We ran DFT (r2SCAN) on the (101) surface of alpha-MoSi2 (I4/mmm) and found that its WF is 5.1 eV. Experimentally, MoSi2 (I4/mmm) has a work function of 4.73 eV.
We ran DFT (r2SCAN) on β-Sr2SiO4 (P21/c) and found that its D_calc is 4.54 g/cm3, its E_hull (compound itself excluded from the hull) is -59 meV/atom and its cohesion energy is 6.08 eV/atom. When Sr2SiO4 (orthorhombic, Pnma) is measured, the density is 4.5 g/cm³ (298 K).
When TiVMoB6 (P6mm) is calculated with linear response in r²SCAN, the electron-phonon coupling parameter λel-ph is 0.51.
When NiO(OH) (Cm, monoclinic) is calculated with r²SCAN+U, the computed Eg is 0.1 eV. In experiments on NiO(OH) (phase not stated), the optical gap is 1.75 eV (approximate, n-type, charged electrode material, optical absorption).